Calculated properties

[PBEsol ΔSCF on r²SCAN+rVV10 geometries] Ru(0001) with a quarter monolayer of atomic oxygen adsorbed at hcp hollows in a (2×2) arrangement, surface Ru atom (bonded to O and 9 Ru, and to B of the adsorbate; 1.1 Å below the adsorbate-free surface's top heavy atom) beside intact adsorbed BCl3, coverage 0.99 per nm² (remark: its lab check passed, but had no case like this; at best metastable, as a reacted form is lower): Ru 3d5/2 core-electron binding energy (CEBE) from E_F on a scale anchored to one measured line = 279.91 eV, Ru 3d5/2 chemical shift referenced to the substrate's own Ru 3d5/2 line = -0.08 eV